DFT results

Formula, Symmetry, Case, measured, Method, Result
tetragonal GeSe2, "I-42d, tetragonal", "(110) slab, thickness t = 10.7 Å", bulk GeSe2 (P21/c): band gap 2.5 eV (crystalline), LDA, calculated lowest direct band-gap energy E_dir 1.337 eV
beta-AuSe, -, "(010) slab, thickness t = 7.5 Å", -, PBEsol, work function φ 5.02 eV